{"compound": "TaMoS3Se", "space_group": "No. 8", "system": "ultrathin sheet, 2 ML", "method": "rVV10", "cleaving energy [J/m2]": 0.51}
{"compound": "SrB6(110) slab", "space_group": "No. 221", "system": "5.9 Å thick", "observed": "SrB6 (Pm-3m): work function 2.67 eV (thermionic emitter)", "method": "DFT (r2SCAN)", "remark": "doubtful", "vacuum work function [eV]": 4.87}
{"compound": "ordered GeSe0.5Te0.5", "system": "Li incorporated on the Ge sublattice (3-fold site) in a sheet, 25% Li-doped", "method": "DFT (PBEsol)", "remark": "doubtful", "vacuum work function [eV]": 4.44}
{"compound": "IrCu(001) slab", "space_group": "No. 129", "system": "14.0 Å thick", "method": "hybrid DFT (HSE06)", "computed band-gap energy [eV]": 0.00}
{"compound": "BaMg2Zn2Ge2", "space_group": "No. 166", "method": "DFT (PBEsol)", "bulk modulus B0 [GPa]": 48}
{"compound": "ZnTiN2(010) slab", "space_group": "No. 33", "system": "16.2 Å thick", "method": "r2SCAN+rVV10", "surface energy γ [J/m2]": 2.02}
{"compound": "Mg3Cd4S6Se", "space_group": "No. 8", "method": "hybrid DFT (HSE06)", "computed widest band gap in the vicinity of the Fermi level [eV]": 2.595, "computed HOMO-LUMO gap [eV]": 2.595}
{"compound": "Mo4Pd5Pt3", "space_group": "C2", "method": "SevenNet-0 (machine-learned potential)", "E_f [eV per atom]": -0.27}
{"compound": "ordered GaAs0.4Sb0.6", "space_group": "No. 8", "method": "AM05", "remark": "doubtful: it includes the strain energy of another functional's geometry", "E_f [eV per atom]": -0.21}
{"compound": "RhPt2Bi4", "system": "(001) slab, thickness: approx. 12 Å, indexing: ordered cell", "method": "hybrid DFT (HSE06)", "computed band-gap energy [eV]": 0.00}
{"compound": "Ru2Rh2NiAl5", "system": "(110) film, about 8 Å thick, with Pt for the outermost Ru", "method": "DFT (PBEsol)", "vacuum work function [eV]": 4.97}
{"compound": "HgBi2(10-10) slab", "space_group": "No. 164", "system": "7.8 Å thick", "method": "DFT (r2SCAN)", "average nearest-neighbor distance ⟨dNN⟩ [Å]": 2.952, "vertical distance between the film's topmost and bottommost nuclei [Å]": 5.922, "shortest interatomic distance [Å]": 2.930}
{"compound": "Rh3Cu3S8", "space_group": "No. 166", "method": "DFT (PBEsol)", "bulk modulus B0 [GPa]": 118}
{"compound": "TiAl3-type Pd3In", "space_group": "No. 139", "system": "Rh incorporated on the Pd sublattice (site 2 of 2), 1 out of 24", "method": "DFT (r2SCAN)", "lattice constant a [Å]": 4.112, "unit-cell parameter c [Å]": 7.545, "mean dopant–neighbour distance over the 12 closest atoms [Å]": 2.820, "relative variation of the volume per atom [%]": -0.192}
{"compound": "Sn3Sb4", "space_group": "P-43m", "method": "hybrid DFT (HSE06)", "computed HOMO-LUMO gap [eV]": 0.196}
{"compound": "TiW2Mn", "space_group": "No. 216", "method": "DFT (PBEsol)", "elastic tensor component C44 [GPa]": 91.97, "Voigt-Reuss-Hill Poisson ratio ν_VRH": 0.317, "longitudinal sound velocity vl (polycrystalline) [km/s]": 5.407, "transverse elastic wave velocity in the polycrystal [km/s]": 2.801, "θD from the mean sound velocity [K]": 385.1}
{"compound": "Ta5VPt2", "space_group": "No. 115", "method": "AM05", "total magnetic moment per atom [μB/atom]": 0.04}
{"compound": "Sc3Hf2ZrN6", "space_group": "C2/m", "system": "(010) surface, 9.5 Å film", "method": "DFT (PBEsol)", "surface energy γ [J/m2]": 3.21}
{"compound": "FeRu2Ni2Cu", "space_group": "C2", "method": "DFT (r2SCAN)", "remark": "not the ground state", "total magnetic moment per atom [μB/atom]": 1.03}
{"compound": "Zr6AuAg(100) slab", "space_group": "No. 139", "system": "11.2 Å thick", "method": "r2SCAN+D3(BJ)", "electronic density of states near the Fermi level (within about 0.2 eV) [states/eV per atom]": 1.187}
{"compound": "In2GeSTe2", "space_group": "Fmm2", "method": "DFT (PBEsol)", "lattice constant a [Å]": 5.928, "cell length b [Å]": 5.934, "unit-cell parameter c [Å]": 17.64, "crystal density [g/cc]": 6.312, "average nearest-neighbor distance ⟨dNN⟩ [Å]": 2.779, "mean nearest-neighbor distance dNN(Ge) [Å]": 2.531}
{"compound": "MoPd2Ge3", "space_group": "Pmc21", "system": "(010) surface, 9.3 Å film", "method": "HSE12s", "remark": "doubtful: it includes the strain energy of another functional's geometry", "surface energy γ [J/m2]": 2.37}
{"compound": "Ba2Zn2PAsO", "space_group": "Cm", "system": "(010) surface, 4.0 Å film", "method": "SevenNet-l3i5 (machine-learned potential)", "surface energy γ [J/m2]": 0.52}
{"compound": "Hf4CuGaC2", "space_group": "No. 187", "system": "Zn incorporated on the Cu sublattice, 1 out of 4", "method": "DFT (PBEsol)", "electronic density of states near the Fermi level (within about 0.4 eV) [states/eV per atom]": 0.496}
{"compound": "Sr2NiO3Cl", "system": "(100) slab, t ≈ 8 Å, outermost Ni atoms replaced with Mn", "method": "DFT (PBEsol)", "total magnetic moment per atom [μB/atom]": 0.36}
{"compound": "Ta5Mo4Ni", "space_group": "P4/mmm", "method": "DFT (r2SCAN)", "lattice constant a [Å]": 3.216, "unit-cell parameter c [Å]": 15.67, "crystal density [g/cc]": 13.80, "average nearest-neighbor distance ⟨dNN⟩ [Å]": 2.753, "shortest interatomic distance [Å]": 2.712}
{"compound": "ordered Cd0.75Zn0.25Te", "space_group": "No. 26", "system": "neutral Cu interstitial defect, periodic cell with 32 atoms", "method": "DFT (r2SCAN)", "largest displacement of a host atom [Å]": 0.096}
{"compound": "Hf4MoGe3(100) slab", "space_group": "No. 140", "system": "10.4 Å thick", "method": "DFT (r2SCAN)", "electronic density of states near the Fermi level (within about 0.2 eV) [states/eV per atom]": 0.894}
{"compound": "MgTi3Co4", "space_group": "No. 166", "system": "neutral Ti antisite on the Mg site, relative to the pure elements, supercell of 32 atoms", "method": "DFT (PBEsol)", "formation energy [eV]": -0.61}
{"compound": "ordered LiBr0.5I0.5(110) slab", "space_group": "No. 122", "system": "6.4 Å thick", "method": "HSEsol", "computed smallest direct gap [eV]": 5.576}
{"compound": "SrVZnF6", "space_group": "P312", "system": "neutral Cu interstitial, 27-atom cell", "method": "SOGGA", "net spin magnetization integrated over the cell [μ_B]": 7.998, "highest spin magnetic moment among all atomic sites [μ_B]": 2.525}
{"compound": "SnBiSbTe4", "space_group": "P2/m", "method": "rVV10", "Hill-averaged shear modulus GH [GPa]": 21.13, "Young's modulus (Voigt–Reuss–Hill average) [GPa]": 52.76, "Voigt-Reuss-Hill Poisson ratio ν_VRH": 0.248}